At the r2SCAN+rVV10 level, the (101) face of Al3Cu2Ni [#123] (11.2 Å thick layer) shows a work function of 4.34 eV.
At the HSE06 level, the (0001) face of CdSb2 [#164] (5.5 Å thick layer) (remark: doubtful) shows a work function of 4.00 eV.